Crystal  Symmetry  System  Functional  Result  experiment
Sn7Ge3Si2  P3m1, no. 156  -  DFT (PBE)  unit cell dimension a 4.414 Å; c 21.65 Å  -
ordered Ba0.5Sr0.5  Cmmm, no. 65  -  DFT (PBEsol)  unit cell dimension a 4.792 Å; b 6.739 Å; c 6.744 Å; ρ 3.430 g cm⁻³; mean nearest-neighbour (NN) spacing 4.135 Å; minimum distance between any two atoms 4.135 Å  -
ScInAlN3  P3m1  Ti substituting for In, under -1.5% of biaxial strain in the (0001) plane, 1 in 4  DFT (PBEsol)  unit cell dimension a 3.075 Å; c 7.594 Å; average nearest-neighbor distance at the 6-coordinate dopant site 2.179 Å; relative variation of the volume per atom -0.904 %  -
SC16 GaAs  Pa-3  -  DFT (r2SCAN)  unit cell dimension a 6.961 Å; ρ 5.696 g cm⁻³; mean nearest-neighbour (NN) spacing 2.415 Å; minimum distance between any two atoms 2.415 Å  GaAs (F-43m): density = 5.3165 g/cm³ (300 K)
WTiSi2  P-6m2, no. 187  Hf_W defect, 1 in 9  DFT (PBE)  unit cell dimension a 2.966 Å; c 7.963 Å; average nearest-neighbor distance at the 6-coordinate dopant site 2.688 Å; relative variation of the volume per atom 1.138 %  -
WNbSi4  I41/amd  -  DFT (PBEsol)  unit cell dimension a 4.568 Å; c 15.96 Å; ρ 7.759 g cm⁻³; mean nearest-neighbour (NN) spacing 2.642 Å; minimum distance between any two atoms 2.641 Å  -
ordered Hf0.25Zr0.75O2  C2/m, no. 12  -  DFT (PBEsol)  unit cell dimension a 9.682 Å; b 6.458 Å; c 4.841 Å; ρ 6.366 g cm⁻³; mean nearest-neighbour (NN) spacing 2.090 Å; lattice parameter β (conventional cell) 90.07 °  -
ZnCd2Se2Te  P3m1, no. 156  -  DFT (r2SCAN)  unit cell dimension a 4.334 Å; c 10.61 Å; ρ 5.539 g cm⁻³; mean nearest-neighbour (NN) spacing 2.587 Å; minimum distance between any two atoms 2.449 Å  -
ordered W0.5Mo0.5Si2  Imma, no. 74  -  DFT (PBEsol)  unit cell dimension a 4.521 Å; b 7.818 Å; c 9.042 Å; ρ 8.150 g cm⁻³; mean nearest-neighbour (NN) spacing 2.589 Å; minimum distance between any two atoms 2.578 Å  -
TiTaAl4  Amm2, no. 38  Cd_Al defect (site 2 of 4), 1 in 24  DFT (PBEsol)  unit cell dimension a 4.000 Å; b 3.887 Å; c 12.18 Å; average nearest-neighbor distance at the 12-coordinate dopant site 2.837 Å; relative variation of the volume per atom 0.808 %  -
Cs2AgBiF6  Fm-3m  -  DFT (PBEsol)  unit cell dimension a 9.318 Å  -
InAl2P3  Imm2  -  DFT (r2SCAN)  unit cell dimension a 3.962 Å; b 11.89 Å; c 5.614 Å; ρ 3.286 g cm⁻³; mean nearest-neighbour (NN) spacing 2.392 Å; minimum distance between any two atoms 2.361 Å  -